First-principles data

Calculations on Cd1 Cs1 F2 I1 (Pmmm, orthorhombic) (biaxial ε<sub>∥</sub> = -0.5%, (001) plane) with PBE+D3(BJ) yield an orientationally averaged effective hole mass (harmonic average) of 0.676 m₀, an energy difference ΔE with respect to the unstrained lattice of 0.073 meV/atom and a mean biaxial stress (tension positive) of -0.315 GPa. Calculations on Fe1 Ga3 (P4<sub>2</sub>/mnm, tetragonal) ((001) in-plane biaxial strain of +2.4%, no out-of-plane cell relaxation) with DFT-PBEsol yield an orientationally averaged effective hole mass (harmonic average) of 1.201 m₀, an energy difference ΔE with respect to the unstrained lattice of 15.11 meV/atom and a mean biaxial stress (tension positive) of 6.184 GPa. With DFT-PBEsol, we obtain for Ge1 O8 Zr3 (Amm2, orthorhombic) (remark: doubtful) an orientationally averaged effective hole mass (harmonic average) of 1.628 m₀. With revPBE+D3(BJ), we obtain for rock-salt NaBr (Fm-3m, cubic) an orientationally averaged effective hole mass (harmonic average) of 1.021 m₀. Calculations on a sheet of SbNbC2 (+2.4% uniaxial strain in its plane, at right angles to a shortest lattice vector, other dimensions held) with PBE+SOC yield an orientationally averaged effective hole mass (harmonic average) of 0.700 m₀. With DFT-PBEsol, we obtain for ScGa2AlN4 (Pm) (+2% uniaxial strain along [010]) (remark: doubtful) an orientationally averaged effective hole mass (harmonic average) of 4.625 m₀. Calculations on β-Cu2HgI4 (I-42m) (+2.4% uniaxial strain along [110]) with DFT-PBE yield an orientationally averaged effective hole mass (harmonic average) of 0.489 m₀, an energy difference ΔE with respect to the unstrained lattice of 1.569 meV/atom and a uniaxial normal stress (compression negative) of 0.627 GPa. Calculations on Cd1 H2 O4 Si1 (Pm, monoclinic) with DFT-PBEsol yield an orientationally averaged effective hole mass (harmonic average) of 1.264 m₀. Calculations on C1 Sn1 (P6<sub>3</sub>mc, hexagonal) with DFT-PBEsol yield an orientationally averaged effective hole mass (harmonic average) of 0.204 m₀. Calculations on Sn9Si3O16 (C222) with r2SCAN+rVV10 (remark: doubtful) yield an orientationally averaged effective hole mass (harmonic average) of 1.669 m₀. Calculations on Al1 As3 Ga1 In1 (P3m1, trigonal) with DFT-r2SCAN yield an orientationally averaged effective hole mass (harmonic average) of 0.141 m₀. With DFT-PBE, we obtain for ScTaO4 (P-4m2) (at 5 GPa) an orientationally averaged effective hole mass (harmonic average) of 1.131 m₀. Calculations on Li2 N2 O3 S3 (C2, monoclinic) (+1% uniaxial strain parallel to [100]) with DFT (LDA) (remark: doubtful) yield an orientationally averaged effective hole mass (harmonic average) of 1.882 m₀. With DFT-PBEsol, we obtain for Ga5 N6 Sc1 (R3, rhombohedral) an orientationally averaged effective hole mass (harmonic average) of 0.535 m₀, a shear modulus (VRH average) of 83.28 GPa, an aggregate Young's modulus Y (VRH) of 216.0 GPa, an elastic tensor component C<sub>11</sub> of 299.9 GPa and an elastic tensor component C<sub>12</sub> of 135.6 GPa. With DFT-PBEsol, we obtain for Ba1 O6 Sr1 Ti1 Zr1 (P4/n, tetragonal) (remark: doubtful) an orientationally averaged effective hole mass (harmonic average) of 1.431 m₀. With PBE+D4, we obtain for B3 O10 Sb1 Zn4 (Cm, monoclinic) (remark: doubtful) an orientationally averaged effective hole mass (harmonic average) of 2.721 m₀. Calculations on Be1 S4 Zn3 (P3m1, trigonal) (biaxial ε<sub>∥</sub> = -2%, (11-20) plane) with DFT-PBEsol yield an orientationally averaged effective hole mass (harmonic average) of 0.516 m₀, an energy difference ΔE with respect to the unstrained lattice of 7.370 meV/atom and a mean biaxial stress (tension positive) of -3.124 GPa. Calculations on As1 Ba1 Br1 Pb1 (Pmm2, orthorhombic) with TPSS (remark: doubtful) yield an orientationally averaged effective hole mass (harmonic average) of 0.974 m₀. Calculations on Al1 As2 In3 P2 (Pm, monoclinic) with DFT-PBEsol yield an orientationally averaged effective hole mass (harmonic average) of 0.089 m₀. With PBE+D3(BJ), we obtain for Cd1 Mg1 O3 Zn1 (P3m1, trigonal) (biaxial ε<sub>∥</sub> = -2%, (11-20) plane) (remark: doubtful) an orientationally averaged effective hole mass (harmonic average) of 1.101 m₀. Calculations on Ge1 O8 Si1 Sn2 (Cmmm, orthorhombic) (pressurized to 2 GPa) with DFT-r2SCAN yield an orientationally averaged effective hole mass (harmonic average) of 1.388 m₀. With rVV10+U, we obtain for Bi1 Cr2 O6 Y1 (R3, rhombohedral) an orientationally averaged effective hole mass (harmonic average) of 1.365 m₀ and a maximum atom-resolved spin moment of 2.982 μ_B. Calculations on F3 O4 P1 Sn3 (R3, rhombohedral) (biaxial ε<sub>∥</sub> = -0.5%, (0001) plane) with DFT-PBE (remark: doubtful) yield an orientationally averaged effective hole mass (harmonic average) of 3.765 m₀. With DFT-r2SCAN, we obtain for Nb2 O10 Ta1 V1 (Pm, monoclinic) an orientationally averaged effective hole mass (harmonic average) of 2.180 m₀.